With DFT (r2SCAN), we obtain for a nearest-neighbor As_N–Zn_Ga pair in α-GaN (charge -1, atom: As with 3 Ga at 2.24 to 2.25 Å and 1 Zn at 2.26 Å, part of the defect) a ground-state partial charge on arsenic from Bader analysis of -0.94 e.

With LAK with a full core hole on r2SCAN geometries, we obtain for an O atom (neighbours Zn at 1.89 Å (which has 4 O), Zn at 1.97 Å (4 O), In at 2.35 Å (6 O), In at 2.40 Å (6 O)) in amorphous indium gallium zinc oxide with an atomic ratio of In:Ga:Zn = 3:1:2 (no defects, quench #7, broadening = 1 eV, energy calibrated to expt. ZnO peak) (remark: not checked against measurements; a learned potential made the glass) a X-ray absorption cross-section σ at O K-edge peak 1 of 2 of 0.82 Mb and an O K-edge XAS peak cross-section (peak 2 of 2) of 0.87 Mb.